Simulation summary

* ordered Si₀.₃Ge₀.₇ (R3m, rhombohedral): GFN1-xTB (tight binding) lowest optical phonon at the zone centre (negative if imaginary) 41.56 cm⁻¹
* ordered In₀.₅Ga₀.₅SeI (Cm, monoclinic), +1.5% (010) biaxial strain: rVV10 (remark: without LO-TO splitting) top optical phonon 239 cm⁻¹
* Hf₂Cr₃Pt (R3̄m, rhombohedral): MS2 (remark: doubtful: it includes the strain energy of another functional's geometry) energy of formation -0.23 eV per atom
* MgBe₇S₅Se₃ (P3m1, trigonal): GGA-PBEsol volume 16.1 Å³ per atom